DFT results

crystal; space group; functional; result; measured
MgAuGa4; I4/mcm; r²SCAN; net moment 0.00 μB/atom; -
Cs3BiTeO6; R3m; HSE06; energy of formation -1.17 eV/atom; -
K2NiF6 (dipotassium hexafluoronickelate); Fm-3m; r2SCAN+rVV10; static permittivity 4.5; -
KYO2; P6_3/mmc; r2SCAN+rVV10; "density 4.20 g/cm³; energy above competing phases -151 meV/atom; cohesive energy 5.81 eV/atom"; -
Na2Li(NO3)3; Cc; r2SCAN, of the electrons alone, at long wavelengths; "refractive index 1.516; birefringence 0.233"; -
AuTeI; P2_1/c; HSE06; computed least direct gap 1.21 eV; optical gap 0.9 eV (approximate value, spectral reflectance)
La2Cu2Cd; P4/mbm; anisotropic Eliashberg theory in PBEsol; superconducting temperature by anisotropic Eliashberg theory 2.3 K; -
BaAu4In4; I422; r²SCAN; volume 26.5 Å³/atom; -
K3NaW2O8; P-3m1; HSE06; computed band gap 6.46 eV; -
ZrMoP; P-62m; a learned potential, Reuss's bound at 300 K, on a structure that the potential relaxed and DFT didn't; Reuss bulk modulus at 300 K by a learned potential 205.2 GPa; -
BaInGeH; P3m1; r2SCAN+rVV10; "density 5.76 g/cm³; energy above competing phases -34 meV/atom; cohesive energy 3.41 eV/atom"; -
SbSiTe3; R-3; r2SCAN+D4 with independent particles and r2SCAN+D4's gap; "electronic permittivity by independent particles 17.02; spread of the onset of absorption between polarisations 0.17 eV"; -